Computed values

With PBEsol, we obtain for monoclinic ScOF (P21/c) (+1% biaxial strain in the (001) plane) an electron effective mass of 2.47 m_e.
Calculations on Rb2ZnSnTe4 (rubidium zinc tin telluride) (No. 121) with GLLB-SC yield an electron effective mass of 0.38 m_e.
With PBEsol, we obtain for Pb4CdS5 (lead cadmium sulfide) (No. 79) an electron effective mass of 0.20 m_e.
Calculations on CdZnPbSe4 (I-4) (on the lattice of CdZnSnSe4) with PBEsol (remark: doubtful: the gap is so narrow that the bands may be inverted) yield an electron effective mass of 0.05 m_e.